First-principles data

At the HSE level, an O vacancy holding one H (charge 0; as H on metal; the missing O was bonded to 3 In and 1 Ga; nearest metals Ga at 1.7 Å, In at 2.0 Å, In at 2.3 Å, In at 2.5 Å and Ga at 3.4 Å) in InGaZnO$_{4}$ in the amorphous state (remark: not checked against measurements; a learned potential made the glass) shows an energy with respect to the mean of the two adjacent charge states (positive means this state is never stable) of 1.47 eV.
At the r²SCAN level, a Ga atom (with a share of the trapped electrons; neighbours O at 1.91, 1.92 and 1.99 Å; nearest metal Zn at 2.59 Å; 1.39 Å from the defect) at an O vacancy (charge 0; the missing O was bonded to 1 Ga and 2 Zn; nearest metals Ga at 1.4 Å, Zn at 1.5 Å, Zn at 2.1 Å, Zn at 3.1 Å and In at 3.5 Å) in amorphous In-Ga-Zn oxide (In:Ga:Zn = 2:1:3) (remark: such values missed their lab check; a learned potential made the glass) shows a ⁷¹Ga QCC (C_Q) of -22.8 MHz and an electric field gradient asymmetry parameter of 0.70.
At the r²SCAN level, a complex of a Sn substitutional and a C substitutional in diamond-cubic germanium (space group Fd$\bar{3}$m) (at the measured lattice, charge 0, C3v symmetry, local vibrational mode: the highest of 2, 2-fold degenerate) shows a harm. freq. of 525 1/cm, an ω$_{harm}$ (64-site cell, 1 k-point) of 541 1/cm and a harmonic LVM frequency (defect carbon as ¹³C instead of ¹²C) of 506 1/cm.
According to r²SCAN, an O atom (bonded to 3 In and 1 Zn at 2.07 to 2.45 Å) in In-Zn-O in the amorphous phase (In:Zn at. ratio 1:3) (quenched structure 7, no defects) (remark: such values missed their lab check; a learned potential made the glass) has a C_Q(¹⁷O) of 4.17 MHz and an electric field gradient asymmetry parameter of 0.79.